First-principles data

According to DFT-r2SCAN, SSb4Se5 in C2/m has a shortest Se–neighbor distance in the first coordination shell of 2.559 Å and a longest Se–neighbour distance in the first coordination sphere of 3.587 Å.

At the DFT-HSE06 level, Pb4S3Se3Sn2 in Cm shows a shortest Se–neighbor distance in the first coordination shell of 2.794 Å and a longest Se–neighbour distance in the first coordination sphere of 3.223 Å.

At the HSE06+D3 level, C14H8Se2 in P2_1/c shows a shortest Se–neighbor distance in the first coordination shell of 1.873 Å and a longest Se–neighbour distance in the first coordination sphere of 1.877 Å.

At the rVV10 level, C4H10Se in P2_1 shows a shortest Se–neighbor distance in the first coordination shell of 1.491 Å and a longest Se–neighbour distance in the first coordination sphere of 1.491 Å.

According to HSE06+D3, S2Se3TeW3 in Cm has a shortest Se–neighbor distance in the first coordination shell of 2.512 Å and a longest Se–neighbour distance in the first coordination sphere of 2.527 Å.

According to DFT-r2SCAN, BiTeSe3 in P21/m has a shortest Se–neighbor distance in the first coordination shell of 2.461 Å and a longest Se–neighbour distance in the first coordination sphere of 3.405 Å.

At the DFT-PBEsol level, indium(I) selenide in C2/m shows a shortest Se–neighbor distance in the first coordination shell of 2.774 Å and a longest Se–neighbour distance in the first coordination sphere of 2.901 Å.

At the DFT-r2SCAN level, Hg3Zn5S6Se2 in P3m1 (remark: doubtful: the cell may not be fully relaxed) shows a shortest Se–neighbor distance in the first coordination shell of 2.435 Å and a longest Se–neighbour distance in the first coordination sphere of 2.625 Å.

At the DFT-r2SCAN level, Cu2Se3Si in Cc shows a shortest Se–neighbor distance in the first coordination shell of 2.259 Å and a longest Se–neighbour distance in the first coordination sphere of 2.461 Å.